LDA predicts that Ga4P3Sb (Amm2, #38) has an isotropic aggregate VS of 3.139 km s⁻¹ and a ΘD (elastic) of 371.2 K.

GGA-PBE gives Ga3Al2As4P (R3m, #160) an isotropic aggregate VS of 3.134 km s⁻¹ and a ΘD (elastic) of 363.5 K.

PET-OMAD-S (machine-learned potential) predicts that zinc-blende SnGe has an isotropic aggregate VS of 2.134 km s⁻¹ and a ΘD (elastic) of 231.7 K.

GGA-PBEsol gives gallium aluminum nitride (GaAlN2) (Pmn2_1, #31) an isotropic aggregate VS of 4.891 km s⁻¹ and a ΘD (elastic) of 729.5 K.

GGA-PBEsol gives YP (F-43m) an isotropic aggregate VS of 1.395 km s⁻¹ and a ΘD (elastic) of 152.1 K.

PET-OMat-S (machine-learned potential) predicts that titanium vanadium tungsten nitride (TiVW2N2) (C222, #21) has an isotropic aggregate VS of 2.673 km s⁻¹ and a ΘD (elastic) of 391.4 K.

SevenNet-0 (machine-learned potential) gives indium aluminum oxide (In3AlO6) (R-3, #148) (R3 atomic arrangement with 12% mixed pairs) an isotropic aggregate VS of 3.034 km s⁻¹ and a ΘD (elastic) of 441.6 K.

In experiments on GaAs (F-43m), the transverse speed of sound is 3.35 km/s (300 K) and the Debye temperature is 344 K (0 K). r²SCAN predicts that wurtzite GaAs (P63mc) has an isotropic aggregate VS of 2.976 km s⁻¹ and a ΘD (elastic) of 346.5 K.